Formula  Space group  Case  Functional  Remark  Result
ReFeAl  No. 107  -  DFT (LDA)  doubtful: it includes the strain energy of another functional's geometry  ΔHf -0.29 eV per atom
CaRuIn  Pnma  -  DFT (PBEsol)  -  atomic volume 21.3 Å3/atom
In2Ga2PSb3  No. 156  biaxially strained by -2.4% in the (0001) plane  r2SCANh  doubtful  computed minimum direct band gap 0.222 eV
Ag2GeS3  Cmc21  -  hybrid DFT (HSE06)  -  first-shell Ag bond distance (max.) 2.625 Å
Na2MnSnO4  P2/m  spins alternating (100) planes  DFT (PBEsol)  -  computed bandgap energy 0.00 eV
Sc8AsPBi6  No. 71  biaxially strained by +1% in the (100) plane  DFT (r2SCAN)  -  first-shell Bi bond distance (max.) 3.137 Å; strain along the (100) plane normal -0.722 %
C18H14O2Se2  No. 2  biaxially strained by +1.5% in the (001) plane  HSE06+D3  -  computed minimum direct band gap 1.710 eV; E_strained − E_unstrained -0.018 meV atom⁻¹; average in-plane stress (tensile positive) 0.158 GPa
Ag2UF6  P-62m  -  HISS  -  computed bandgap energy 4.50 eV
FePd3Pt5  Imm2  spins ferromagnetic  DFT (PBEsol)  -  ΔHf -0.11 eV per atom
W4Pd5Pt3  No. 5  -  LAK  doubtful: it includes the strain energy of another functional's geometry  ΔHf -0.05 eV per atom
Cu3In4  No. 12  -  SevenNet-0 (machine-learned potential)  -  Voigt–Reuss–Hill shear modulus 16.18 GPa; aggregate Young's modulus Y (VRH) 44.98 GPa; νH 0.390; isotropic aggregate VP 3.445 km s⁻¹; transverse elastic wave velocity in the polycrystal 1.462 km s⁻¹; Debye temperature from elastic wave velocities 180.2 K
Zn3SeTe2  C222  -  PET-OMAD-S (machine-learned potential)  without LO-TO splitting  highest phonon wavenumber at q = 0 (without LO–TO splitting) 212 cm⁻¹
Ga2PAs  No. 8  -  DFT (r2SCAN)  -  lowest optical-branch frequency at the BZ center (negative for an imaginary mode) 69.96 cm⁻¹; direction-averaged optical dielectric constant 10.35; static refractive index n(0) averaged over directions 3.218
Ru5CoNi2  No. 139  -  PBEsol+DMFT  -  computed bandgap energy 0.00 eV
Pb3SnSe4  R-3m  -  mBJ  -  computed bandgap energy 0.64 eV
HfNiSi2  No. 63  -  DFT (PBEsol)  -  average DOS within approximately ±0.2 eV of the Fermi level 0.193 states/eV per atom; Voigt–Reuss–Hill shear modulus 79.87 GPa; aggregate Young's modulus Y (VRH) 208.0 GPa; νH 0.302; isotropic aggregate VP 5.716 km s⁻¹; transverse elastic wave velocity in the polycrystal 3.043 km s⁻¹
1T-HfS2  -  -1% [0001] uniaxial strain  HSE06+D3  -  atomic volume 22.5 Å3/atom
Ba3Bi4O9  No. 155  -  MACE-MPA-0 (machine-learned potential)  -  lowest optical-branch frequency at the BZ center (negative for an imaginary mode) 40.61 cm⁻¹
Al3PO7  R3m  -  TASK  -  me* 0.47 m0
Ag2CdSiSe2Te2  No. 5  -  hybrid DFT (HSE06)  -  computed bandgap energy 1.28 eV
Sc2Cu2GeSiSb2  No. 115  -  PET-OMat-S (machine-learned potential)  -  atomic volume 18.6 Å3/atom
TaGeNi12Ga2  No. 139  -  DFT (PBEsol)  -  atomic volume 11.2 Å3/atom
PdNi2B  No. 63  -  r2SCAN-L  -  average DOS within approximately ±0.2 eV of the Fermi level 0.623 states/eV per atom
NaBrF2  No. 166  pressure: 5 GPa  DFT (r2SCAN)  -  atomic volume 15.8 Å3/atom